According to r²SCAN+rVV10, rock salt GaN with Mg on 16.7% of the cation sites and Ti on 16.7% of the cation sites (stress-free, one quasi-random Ga32Mg8Ti8N48 cell) has an effective coordination number (ECN) of Ga of 5.9, an average bond length of Ga of 2.109 angstrom, an effective coordination number (ECN) of Ti of 5.7, an average bond length of Ti of 2.071 angstrom, an effective coordination number (ECN) of Mg of 6.0 and an average bond length of Mg of 2.169 angstrom. At the r²SCAN level, an O atom (bonded to 2 In, 1 Ga and 1 Zn; 2.71 Å from the defect) at an O vacancy holding one H (charge -1; as H on metal; the missing O was bonded to 1 In, 1 Ga and 1 Zn; nearest metals Zn at 2.0 Å, In at 2.1 Å, Ga at 2.2 Å, Ga at 2.6 Å and Ga at 2.9 Å) in amorphous InGaZnO4 (a-InGaZnO4) (remark: not checked against measurements; a learned potential made the glass; it may ionize in a larger cell; metals trap two of the electrons, and in HSE06 such forms are almost never as stable as charge +1; without the cell's charged background, about 0.2 eV higher per unit of positive charge; with the core hole its sign may differ) shows an O 1s XPS binding energy shift (initial-state approximation) referenced to the mean of all O sites in the defect-free film of 0.03 eV and a defect-induced initial-state shift in the O 1s binding energy of the same atom of 0.02 eV. According to B2GP-PLYP-D3(BJ)//ωB97X-D3(BJ), the gas-phase dissociation GaHMe2 → GaHMe + CH3 (remark: not checked against measurements) has a bond cleavage energy at 0 K of 3.19 eV. At the rev-vdW-DF2 level, the band of the torsion of OH bonded to Hf (one mode per cell) at the reacting site before the step Hf-O-H* + ZrCl4 → Hf-O-ZrCl3* + HCl (earlier: HfCl4 binds at O-H and loses Cl as HCl, then H2O replaces the grafted group's Cl with OH, releasing HCl (three times)) on (101) surface of α-cristobalite SiO2 with 4.9 Q³ silanols/nm² (1.6 nm² cell) (remark: such values missed their lab check in r2SCAN+rVV10; less sure, as it couples to atoms that were held) shows a harmonic frequency of 419 1/cm. At the HSE06 on r²SCAN geometries level, the recoil ejection of N from the surface of clean AlN(10-10) surface (kick along the outward normal to the N atom, which has 4 N-Al bonds to the surface and lies 0.84 Å below the highest atom, 0.93 nm² cell at 0 K) (remark: not checked against measurements) shows a vertical dissociation energy for removing a neutral nitrogen atom at fixed geometry of 10.02 eV. According to RPBE on rescaled r²SCAN geometries, a freestanding 0.75-nm-thick (110)-oriented thin film of cubic CoSi2 (#225) (4 atomic layers, with 5 H atoms/nm² adsorbed in an ordered layer on the top face) (remark: not checked against measurements) has an adsorption energy per H atom relative to ½ H2 (negative = bound, no ZPE) of -0.17 eV. At the PBEsol + Landauer transport level, the Σ67 (337)[1-10] symmetric tilt grain boundary in rock-salt TaC (remark: the same calculation in r2SCAN missed its lab check on pure metals' clean boundaries) shows an areal resistance of 1.78 fΩ m², a mean electron reflectivity of 66.0 % and a Landauer conductance per unit cross-sectional area of 0.3709 ×10¹⁵ S/m². According to r²SCAN+rVV10, Zr adatom on freestanding h-BN monolayer with one B vacancy and 3 O substituents on its rim (where it lands, in a periodic sheet of 71 atoms) has an E_HOMO − E_vac (atom side) of -2.75 eV and a LUMO energy relative to the vacuum level on the atom's side of -1.91 eV. At the PBE0-D3(BJ)//ωB97X-D3(BJ) level, the Cl-loss channel forming Hf(OH)3⁻ in DEA to gaseous HfCl(OH)3 (remark: not checked against measurements) shows a thermochemical onset at 0 K of 4.88 eV. At the PBEsol ΔSCF on r²SCAN+rVV10 geometries level, an In atom (bonded to 3 Cl, and to Ni of the surface) of intact adsorbed InCl3 on bare NiAl(110) (coverage 1.08 per nm²) (remark: not checked against measurements) shows a XPS chemical shift of In 3d5/2 vs. In bonded to 3 Cl in InCl3(g) (adsorbate-free surface work function added) of -3.98 eV. At the PBE0-D3(BJ)//ωB97X-D3(BJ) level, the gas-phase reaction e + CrF → F⁺ + Cr + 2e (remark: not checked against measurements) shows a thermochemical onset at 0 K of 22.19 eV. According to r²SCAN-D4//ωB97X-D3(BJ), the gas-phase dissociative ionization e⁻ + Mg(CF3)Cl → MgCl⁺ + CF3 + 2 e⁻ (remark: not checked against measurements) has a thermochemical onset at 0 K of 10.27 eV. According to LAK on r²SCAN geometries, a Ga atom (with a share of the trapped electrons; neighbours O at 1.85, 1.89 and 1.99 Å; nearest metal Ga at 2.53 Å; 1.61 Å from the defect) at an O vacancy (charge 0; the missing O was bonded to 3 Ga; nearest metals Ga at 1.4 Å, Ga at 1.6 Å, Ga at 3.3 Å, Zn at 3.3 Å and Zn at 3.3 Å) in amorphous oxide with a metal composition of In:Ga:Zn = 1:3:2 (remark: such values missed their lab check; a learned potential made the glass) has a quadrupole interaction constant C_Q of the ⁷¹Ga nucleus of 29.7 MHz and a ηQ of 0.11. According to HSE06 on r²SCAN geometries, an O atom (neighbours Ga at 1.87 Å (which has 4 O), Ga at 1.92 Å (5 O), Ga at 2.00 Å (6 O); 2.67 Å from the defect) at an O vacancy (charge +1; the missing O was bonded to 3 Ga; nearest metals Ga at 1.7 Å, Ga at 1.8 Å, Ga at 2.1 Å, Ga at 3.1 Å and Ga at 3.1 Å) in amorphous Ga2O3 (a-Ga2O3) (remark: not checked against measurements; a learned potential made the glass; this form is never the stable one in HSE06) has an isotropic component of the ¹⁷O hyperfine tensor of -66.6 MHz, an oxygen-17 principal hyperfine parameter A of smallest magnitude of -57.0 MHz, a ¹⁷O hyperfine tensor eigenvalue of second-largest magnitude of -57.5 MHz and a largest-magnitude principal value of the ¹⁷O hyperfine tensor of -85.2 MHz. According to PBEsol on rescaled r²SCAN geometries, a freestanding 1.09-nm-thick (110)-oriented thin film of cubic Ir (#225) (8 atomic layers, with 9.5 O atoms/nm² adsorbed in an ordered layer on the top face, 300 K, current along [1-10]) (remark: not checked against measurements; for the clean film: a lower magnetic state may have been missed; for the clean film: functionals differ widely on its moments) has a fraction of the adsorbate-free film's ballistic conductance along the same lattice direction of 0.846. At the LAK on r²SCAN geometries level, an O atom (bonded to 3 In and 1 Zn; 3.24 Å from the defect) at an O vacancy holding one H (charge +1; as H on metal; the missing O was bonded to 3 In and 1 Zn; nearest metals Zn at 1.8 Å, In at 2.2 Å, In at 2.3 Å, In at 2.5 Å and In at 3.6 Å) in amorphous oxide with a metal composition of In:Ga:Zn = 5:1:3 (remark: such values missed their lab check; a learned potential made the glass) shows a ¹⁷O quadrupolar coupling constant C_Q of -2.39 MHz. At the r²SCAN ΔSCF on r²SCAN+rVV10 geometries level, a C atom (bonded to 3 H and C; C-C 1.52 Å; one of 2 alike) of intact adsorbed AlEt3 on bare Ru(0001) (coverage 0.99 per nm²) (remark: its lab check passed, but had no case like this; partly dissociated, with a bond stretched by over 18%) shows a BE(C 1s) relative to the Fermi edge with single-line experimental calibration of 284.35 eV. At the r²SCAN level, a Hf self-interstitial in m-HfO2 (net spin 1 μB at charge +1 and 0 μB at charge 0, in a metastable form at charge +1) (remark: this method missed its lab check) shows a donor level (+/0) above Ev of 3.82 eV and a donor level (+/0) below Ec of 0.76 eV. At the HSE06 + transition-state theory with a kT/h prefactor level, an N vacancy near the interface of Al2O3 on Al0.25Ga0.75N(0001) (6.1 Å into the Al0.25Ga0.75N from interface 2, the N face, (000-1), of Al0.25Ga0.75N against Al2O3, total charge +2, reaction: H in the N vacancy → the vacancy + H on a nearby anion) (remark: one path at one site in one model; not checked against measurements) shows a decadic logarithm of the forward rate constant in 1/s, corrected for zero-point energy, at 125 °C of -15.9 and a decadic logarithm of the forward rate constant in 1/s, corrected for zero-point energy, at 400 °C of -3.9. According to LAK on r²SCAN geometries, an H atom (neighbours In at 2.02 Å (which has 5 O), In at 2.14 Å (5 O), In at 2.30 Å (5 O); nearest O at 2.47 and 2.59 Å) at an O vacancy holding one H (charge +1; as H on metal; the missing O was bonded to 3 In and 1 Ga; nearest metals In at 2.2 Å, In at 2.2 Å, In at 2.3 Å, Ga at 2.4 Å and In at 3.1 Å) in amorphous oxide with a metal composition of In:Ga:Zn = 4:1:1 (remark: such values missed their lab check, which had only other elements; a learned potential made the glass) has a ²H quadrupole coupling C_Q (eQV_zz/h) of 0.025 MHz and a ηQ of 0.54. According to ωB97M(2)//PBE0-D3(BJ), the gas-phase reaction [CaBr2]2 → 2 CaBr2 (remark: not checked against measurements) has a 298 K dissociation enthalpy of 207.5 kJ/mol. At the LAK on r²SCAN geometries level, an In atom (bonded to 5 O; 3.45 Å from the defect) (the lower in coupling of 2 such) at an O vacancy holding one H (charge -1; as H on metal; the missing O was bonded to 2 In and 1 Ga; nearest metals In at 2.0 Å, In at 2.0 Å, In at 3.4 Å, In at 3.4 Å and In at 3.5 Å) in a-In-Ga-O (cation ratio In:Ga = 3:1) (remark: such values missed their lab check, which had only other elements; a learned potential made the glass; metals trap two of the electrons, and in HSE06 such forms are almost never as stable as charge +1; the sign means little, as η is near 1) shows a ¹¹⁵In nuclear quadrupole coupling constant (C_Q) of 189 MHz. At the r²SCAN+rVV10 level, the reaction O-H* + Ru(EtCp)2 → O-Ru(EtCp)* + EtCpH (Ru(EtCp)2 = bis(ethylcyclopentadienyl)ruthenium) at a full inhibitor layer of aniline (bound by aniline + OH* → C6H6N* + H2O; 2.7 per nm²) on amorphous TiO2 with 4.1 OH/nm² (1.46 nm² cell) (remark: one patch of a glass that a learned potential made) shows a transition-state H–C distance (reacting atoms) of 1.40 angstrom, a transition-state Ru–O distance (reacting atoms) of 2.11 angstrom, a transition-state O–H distance (reacting atoms) of 1.26 angstrom, a reacting Ru-C distance at the transition state, shortest of 5 of 2.18 angstrom and a reacting Ru-C distance at the transition state, longest of 5 of 3.12 angstrom. At the optB88-vdW//rev-vdW-DF2 level, the reaction Si(CH3)2(N(C(CH3)(NCH3))(CH3))* → Si(CH3)(N(C(CH3)(NCH3))(CH3))* + CH3* on Ni(111) (remark: the same calculation in rev-vdW-DF2 missed its lab check) shows an intrinsic activation energy of the surface step, from the adsorbed reactant of 0.82 eV. According to transition-state theory on rev-vdW-DF2//r²SCAN+rVV10, the reaction [C6H5N]H* + Mo(NMe2)4 → [C6H5N]Mo(NMe2)3* + HNMe2 (Mo(NMe2)4 = tetrakis(dimethylamido)molybdenum) at a full inhibitor layer of aniline (bound by aniline → C6H6N* + ½ H2; 2.6 per nm²), less one molecule per cell, on bare Mo(110) (1.54 nm² cell, gas at 10 Pa) (remark: not checked against measurements; an unconfirmed saddle; with estimated vibrations) has a base-10 logarithm of the reverse rate coefficient in s⁻¹ at 250 °C of 10.7 and a log10 of the reactive sticking coefficient at 250 °C of -3.9. According to LDA, the perovskite phase of CaTiO3 ((001) film clamped to the lattice of SrVO3, space group P21/m, pseudocubic axes a ≤ b, single domain at 0 K and fixed strain) (remark: the same calculation in r2SCAN+rVV10 missed its lab check; functionals disagree over twofold along one direction; r2SCAN+rVV10 overestimates undoped CaTiO3's permittivity) has a lowest principal static dielectric constant of 169, a principal static dielectric constant ε2 (ε1 ≤ ε2 ≤ ε3) of 241 and a largest principal component of the total (electronic + ionic) static dielectric tensor of 257. According to r²SCAN+rVV10, adsorbed N2O on a fluorinated wz-ZnO (10-10) surface carrying 11.9 F atoms per nm² (coverage 0.75 per nm², intact) (remark: the surface is metastable, as it has a lower form) has a surface deformation energy of 0.09 eV, a deformation energy of the adsorbate of 0.00 eV, an interaction energy (E_int) of the distorted fragments, adsorbate and surface of -0.46 eV, a nonlocal vdW term of the adsorption energy of -0.18 eV, a change in zero-point vibrational energy on adsorption of 0.02 eV and a largest harmonic wavenumber of the adsorbed species of 2353 1/cm. According to r²SCAN with spin–orbit coupling + Boltzmann transport with a constant relaxation time, cubic PtBaAs (r2SCAN structure) (remark: the same calculation in r2SCAN missed its lab check on Hall coefficients for a constant mean free path; without dispersion, so weakly bound layers or chains may lie too far apart; the mean Hall coefficient's sign depends on the scattering that is assumed) has a low-field ordinary Hall constant at 295 K (positive if hole-like) of -7.24 ×10⁻¹⁰ m³/C. According to HSE06-D3(BJ)//r²SCAN+rVV10, the reaction GaCl3(g) → GaCl2* + Cl* (dissociative adsorption; the two halves go to opposite ends of two neighbouring dimers) at whichever two nearby dimer atoms give the lowest path (bare Ge and bare Ge) on clean Ge(001)-(2×1) (2.56 nm² cell) (remark: not checked against measurements) has an adsorption energy before reaction, E(adsorbed) − E(separated) of -2.32 eV and a reaction energy relative to the separated reactants, product at the best site found of -1.94 eV. According to r²SCAN molecular dynamics, one impact of a neutral 35 eV Ar atom on pristine Cu(111) (incident along the normal, on a line that passes 0.71 Å from Cu at the top and 1.90 Å from Cu at the top, slab at 0 K, depths below the host's highest atom, negative above it) (remark: one trajectory, not a mean) has a projectile depth at 29.8 fs of -0.81 angstrom, a projectile depth at 43 fs of -0.81 angstrom, a projectile depth at 69 fs of -1.82 angstrom, a projectile depth at 81.4 fs of -2.40 angstrom, a projectile depth at 93.6 fs of -2.98 angstrom and a projectile depth at 118 fs of -4.15 angstrom. At the r²SCAN level, an additional aluminum atom in the amorphous Ga2O3 matrix (charge +3, mean over cells' lowest sites) (remark: a learned potential made the glass) shows a Bader charge of Al of 2.58 e and a total magnetization of 0 μ_B. According to HSE06//r²SCAN+rVV10, the removal of one surface atom as YF3(g) on initially clean bixbyite Y2O3(111) after adsorption of 6.2 HF/nm² (1.94 nm² cell) (remark: not checked against measurements; a rebuilt layer, which a real surface needn't reach; an upper bound) has a lowest removal energy found among the sites, with any ligands supplied by the surface of 5.73 eV.